First-principles data

formula	space group	case	method	remark	result
monoclinic HfO₂	P2₁/c	W substituting for Hf complexed with a vacancy on the O sublattice, charge -1, spin 3/2, on the O site with 3 Hf at a mean 2.08 Å, about C1 symmetry, nucleus: Hf with 6 O at 2.04 to 2.25 Å, 2.95 Å from the atom with the most spin	PBEsol on HSE06 geometries	hardly checked against measurements for such a metal; the isotropic part lacks core polarization	A_iso(¹⁷⁷Hf) -11.8 MHz; ¹⁷⁷Hf dipolar HFC A_dip (A∥ = A_iso + 2A_dip) 0.71 MHz
amorphous In-Ga-Zn oxide (In:Ga:Zn = 2:1:3)	-	Zn atom (with a share of the trapped electrons; neighbours O at 1.95, 2.04 and 2.11 Å; nearest metal In at 2.71 Å; 4.38 Å from the defect) at an O vacancy holding one H (charge -1; as H on metal; the missing O was bonded to 2 In and 1 Ga; nearest metals Ga at 2.0 Å, In at 2.4 Å, In at 2.4 Å, Zn at 3.1 Å and Ga at 3.1 Å)	r²SCAN	a learned potential made the glass; it may ionize in a larger cell; metals trap two of the electrons, and in HSE06 such forms are almost never as stable as charge +1; includes a lasting rearrangement of the glass	additional s electron count in the atom's sphere compared with its defect-free value 0.08
In-Ga-Zn oxide (amorphous, 3:1:1 metal atomic ratio)	-	Zn atom (bonded to 5 O; 2.06 Å from the defect) at an O vacancy with one H 4.0 Å away (charge -1; as H on metal; the missing O was bonded to 2 In and 2 Zn; the metals nearest to the vacant site are Ga at 1.6 Å, In at 1.6 Å, Zn at 2.1 Å, Ga at 3.2 Å and Zn at 3.4 Å)	r²SCAN	such values missed their lab check; a learned potential made the glass; it may ionize in a larger cell; metals trap two of the electrons, and in HSE06 such forms are almost never as stable as charge +1	zinc-67 quadrupolar coupling C_Q -35.5 MHz; quadrupolar asymmetry 0.48
uncovered (111) face of rhodium	-	C atom (bonded to 3 C, and to Rh of the surface) of intact adsorbed Pt(MeCp)Me3, coverage = 1.01/nm2	r²SCAN on r²SCAN+rVV10 geometries	partly dissociated, with a bond stretched by over 18%	ground-state Bader charge of C -0.07 e; Bader charge on C in the core-hole state, including the charge of the hole -1.01 e; Bader electron gain ΔN of the adsorbate in response to core ionization (overestimates the transferred charge) 0.96
abstraction TS for Sn(CH₃)₄(g) + CF₃(g) → Sn(CH₂)(CH₃)₃(g) + CHF₃(g)	-	doublet pathway	ωB97X-D3(BJ)	-	magnitude of the imaginary vibrational frequency 1797 cm^-1; total Hirshfeld charge of the reactant 1 fragment 0.05 e; total spin population on the atoms of the first reactant 0.51
intermediate of the gas-phase ligand exchange Rh(Me-amd)(CO)2 + SiH3N(CH3)2 → Rh(N(CH3)2)(CO)2 + SiH3N(C(CH3)(NCH3))(CH3)	-	singlet, with both the old and the new bonds; Me-amd: N,N'-dimethylacetamidinate	ωB97M-V//ωB97X-D3(BJ)	not checked against measurements	enthalpy at 298 K with respect to the infinitely separated reactants -13.3 kJ mol⁻¹
amorphous Ga-Zn mixed oxide with a molar Ga-to-Zn ratio of 5:1	-	O atom (bonded to 3 Ga at 1.82 to 1.99 Å), pristine, quenched model 8	r²SCAN	such values missed their lab check; a learned potential made the glass	oxygen-17 quadrupolar coupling C_Q 5.97 MHz; quadrupolar asymmetry 0.11
luzonite Ga3AlAs4	P-43m	Au on Al's site, an ordered alloy	DD-RSH-CAM	-	lowest thermodynamically stable charge state -2 e
the reaction SiH3CH3* → CH3* + SiH3* on Co/Si-terminated CoSi(100) precovered with 3.4 CH2CHCH2 per nm²	-	1.17 nm² cell	harmonic transition-state theory on RPBE//rev-vdW-DF2	the layer rearranges into a higher form than its reference, and a lower one may exist; the reactant is unbound in this method, so this means little	log10 k_fwd (s⁻¹) at 200 °C -3.2; log10 k_fwd (s⁻¹) at 300 °C -0.5; log10 k_fwd (s⁻¹) at 400 °C 1.3
In-Ga-Zn oxide (amorphous, 2:3:1 metal atomic ratio)	-	O atom (bonded to 3 In and 1 Ga; 2.84 Å from the defect) at an O vacancy (charge +2; the missing O was bonded to 2 In, 1 Ga and 1 Zn; nearest metals In at 2.1 Å, Ga at 2.2 Å, In at 2.3 Å, Zn at 2.6 Å and In at 3.2 Å)	r²SCAN	such values missed their lab check; a learned potential made the glass	oxygen-17 quadrupolar coupling C_Q 2.67 MHz; quadrupolar asymmetry 0.23
tellurium ad-atom on a single freestanding sheet of 2H-phase WSe₂	-	-	HSE06	not checked against measurements	binding energy of the free neutral atom to the sheet (positive if bound) 0.57 eV
(110) facet of CuCl	-	reaction Cu(THF)* + THF(g) → Cu(THF)2* at a top Cu atom (originally bonded to 3 Cl), A = 1.60 nm² per surface cell	RPBE//r²SCAN+rVV10	not checked against measurements; a state may be metastable; the whole slab distorted, so it may not be the real surface	ligand uptake energy (negative = exothermic) 0.27 eV
Ni3Si	Pm-3m	W migration by the interstitial mechanism	r²SCAN	-	Bader charge of W in the lowest-energy configuration 0.80 e; magnetic moment of W in the lowest-energy state 0.07 μ_B; defect-induced volume change upon relaxation, lowest-energy state 25.6 Å^3; d_min(W-Ni) in the lowest-energy configuration 2.50 Å; d_min(W-Si) in the lowest-energy configuration 2.62 Å
amorphous In-Zn oxide (In:Zn = 5:1)	-	In atom (neighbours O at 2.02, 2.05, 2.11, 2.22 and 2.23 Å; nearest metal In at 3.26 Å; 2.85 Å from the defect) at interstitial H (charge +1; as a hydroxyl; nearest metals In at 2.6 Å, In at 2.8 Å, In at 2.9 Å, In at 2.9 Å and In at 3.1 Å)	LAK on r²SCAN geometries	such values missed their lab check, which had only other elements; a learned potential made the glass	C_Q(¹¹⁵In) 257 MHz; quadrupolar asymmetry 0.67
ZrO₂:(Si,Ti) in the polar Pca2₁ phase, on 3.12% and 3.12% of cation sites respectively	-	0 GPa, one Zr₃₀SiTiO₆₄ quasirandom supercell, spatially uniform +P to −P switching, tetragonal pathway	r²SCAN	the same calculation in r2SCAN+rVV10 missed its lab check; the polar phase is strongly distorted; real films switch at far lower fields	intrinsic coercive field from the maximum slope of the switching path, forward 9.2 MV/cm; intrinsic coercive field from max. dE/dP along the path, backward switching 4.2 MV/cm
cubic ordered Ga₀.₂₅Al₀.₇₅P	P4̄3m	Pt substituting for Ga, alloy with ordered site occupancies	G0W0@r²SCAN + r²SCAN relaxation energies	spin-orbit coupling matters here, and is left out; less sure for a partly filled d or f shell; a charge may not be stable; a doubtful quasiparticle; not converged with the cell's size; not checked against measurements	(+2/+1) defect level above the top of the valence band 0.27 eV
InAs (F-43m) at a substitutional Cl doping level of 5.6×10²⁰ cm⁻³ (As-site dopant fraction x = 3.12%)	-	periodic array of neutral dopants, at the undoped r2SCAN+rVV10 lattice, site symmetry mm2, no spin-orbit coupling	r²SCAN	not checked against measurements; the host is distorted throughout the cell; the conduction band edge is ill-defined	ΔE of the lowest split CBM level (doped minus undoped) -0.719 eV; spectral weight of the lowest CBM-derived level 23 %; doping-induced shift of the second-lowest level of the split conduction band edge -0.129 eV; unfolded spectral weight of the second-lowest component of the split conduction band minimum 10 %; energy change from undoped to doped crystal for the third-lowest sublevel of the conduction band minimum 0.311 eV; spectral weight of the third-lowest level of the split bottom of the conduction band 57 %
cubic MgO	Fm3̄m	Zn in an interstitial position, zero net charge	PBEsol (partly with r²SCAN force constants) + T-matrix and Boltzmann transport	the same calculation in r2SCAN missed its lab check	lattice thermal conductivity at 300 K for a defect concentration of 1 × 10¹⁷ cm⁻³ 54.2 W/m-K; phonon thermal conductivity at 300 K and a defect density of 1 × 10¹⁸ cm⁻³ 53.5 W/m-K; k_L (300 K, defect conc. 1e19 cm⁻³) 48.7 W/m-K; κ_latt(300 K) at a defect concentration of 1×10²⁰ cm⁻³ 29.8 W/m-K; κ_lat(300 K) at a defect concentration of 1×10²¹ cm⁻³ 10.6 W/m-K
fluorinated rutile SnO₂(110) slab with 9.3 surface F per nm²	-	reaction Sn* + 4 F* + 3 Ga(NMe2)3(g) → Sn vacancy + SnF(NMe2)3(g) + 3 GaF(NMe2)2(g) at a top Sn atom (originally bonded to 5 O and 1 F), A = 1.29 nm² per surface cell	HSE06-D3(BJ)//r²SCAN+rVV10	r2SCAN+rVV10 missed its lab check on which materials etch; sensitive to the slab's thickness	ΔE_rxn per atom removed (overall reaction) 5.00 eV
wurtzite BeO	-	F substituting for O, total magnetic moment 1 μB for q = -2 and 0 μB for q = -3, metastable configuration at q = -2	DD-r²SCAN	it has rearranged away from the named sites; one charge is never the lowest (negative U); one vibration describes it poorly; such values missed their lab check	S_HR in charge state -2, from the geometry of charge state -3 45; effective phonon frequency ħΩ for charge state -2 in the -2/-3 configuration coordinate diagram 49 meV; S_HR in charge state -3, from the geometry of charge state -2 40; effective phonon frequency ħΩ for charge state -3 in the -2/-3 configuration coordinate diagram 49 meV; emission FWHM at 0 K for hole capture in charge state -3 0.65 eV
bimolecular gas-phase exchange WH(CH₃)₅ + BH₃ → WH₂(CH₃)₄ + BH₂CH₃	-	-	CCSD(T)//ωB97X-D3(BJ)	not checked against measurements	ΔH of reaction at 298 K -56.3 kJ mol⁻¹
third transition state in the aqueous cleavage of the Si-O bond of Si-OH at a bridgehead of the cage Si(OSiH2O)3SiH (a cluster model of SiO2) by water	-	3 further explicit waters, in pure water, associative path; at this point: 2 H transfers	ωB97M-V/SMD//B3LYP-D4	-	WBI of the Si–O bond to the leaving group 0.54; charge of the central Si in Knizia's intrinsic atomic orbital scheme 1.85 e; leaving O atom charge (IAO) -0.86 e
bimolecular gas-phase exchange Ga(C₂H₅)₃ + GeH₄ → GaH(C₂H₅)₂ + GeH₃CH₂CH₃	-	-	ωB97M-V//ωB97X-D3(BJ)	-	κ_Eck at 100 °C for the highest-lying TS 1.1; κ_Eck at 200 °C for the highest-lying TS 1.1; κ_Eck at 300 °C for the highest-lying TS 1; κ_Eck at 400 °C for the highest-lying TS 1
SiO₂ on strained Si₀.₇₅Ge₀.₂₅(001) lattice-matched in plane to Si	-	Ge atom (bonded to 4 Si at 2.41 to 2.70 Å; 2.1 Å from the defect's centre; 6.6 Å into the Si0.75Ge0.25 from the interface) at a Ge vacancy (charge -2; 7.7 Å into the Si0.75Ge0.25 from the interface) in a stack	PBEsol ΔSCF on HSE06 geometries	atoms' shifts narrowly missed their lab check; one small model of the interface; the alloy is an ordered stand-in	E_B(Ge 2p, with defect) − E_B(Ge 2p, same atom without defect) -0.92 eV; initial-state contribution to the Ge 2p core-level shift relative to the same atom without the defect -0.84 eV; Ge 2p chemical shift due to final-state effects, relative to the same atom in the defect-free system -0.08 eV